[rev-vdW-DF2] S7 Se1 W4 (P3m1), uniaxial strain ε = -2% along [11-20]: avg. transverse strain εT = 0.365 %
[GGA-PBEsol] cristobalite-type GeO2 (P4_12_12), uniaxial strain ε = +0.5% along [110]: avg. transverse strain εT = -0.117 %